## AlIn<sub>3</sub>SnO<sub>8</sub> (Cm)
DFT-r2SCAN results
remark: doubtful: two programs disagree under PBEsol
lattice constant a: 12.98 Å

## Ga<sub>2</sub>AlP<sub>3</sub> (I-4m2), under 6 GPa
DFT-r2SCAN results
lattice constant a: 3.785 Å
lattice constant c: 16.04 Å
density: 3.750 g/cm³
mean distance to the nearest neighbour: 2.316 Å
shortest distance from Al to its first shell of neighbours: 2.317 Å
longest distance from Al to its first shell of neighbours: 2.317 Å